First-principles data

BLYP gives a neutral Zn vacancy defect (VZn) (5-fold site) in SnGa4Zn3Ca2 (space group P-4m2, #115) (supercell size: 30 atoms, reference: pure elements) (remark: doubtful: it includes the strain energy of another functional's geometry) a defect formation energy of 0.47 eV.